First-principles data

r²SCAN+rVV10 predicts that the reaction AcOH → OAc* + H* (by O-H scission, opening one of the surface's Si-O bonds; AcOH = acetic acid) on amorphous SiO2 with 4.1 OH per 100 Å² of surface (1.45 nm² cell) (remark: one patch of a glass that a learned potential made; the slab has a lower form) has an atoms-in-molecules (AIM) charge of the reacting Si atom at the transition state of 3.33 e and an atoms-in-molecules (AIM) charge of the reacting H atom at the transition state of 0.68 e.
r²SCAN+rVV10 gives the reaction [CHO2]* + HfCl4 → Cl* + [CHO2]HfCl3 at a full inhibitor layer of HCOOH (bound by HCOOH + NH2* → CHO2* + NH3; 4.3 per nm²), less one molecule per cell, on amorphous Si3N4 surface with 4.3 NH2 nm⁻² and 4.3 NH nm⁻² (1.16 nm² cell) (remark: an unconfirmed saddle; one patch of a glass that a learned potential made; the slab has a lower form) an atoms-in-molecules (AIM) charge of the reacting Si atom at the transition state of 3.08 e, an atoms-in-molecules (AIM) charge of the reacting O atom at the transition state of -1.27 e, an atoms-in-molecules (AIM) charge of the reacting Hf atom at the transition state of 2.53 e and an atoms-in-molecules (AIM) charge of the reacting Cl atom at the transition state of -0.68 e.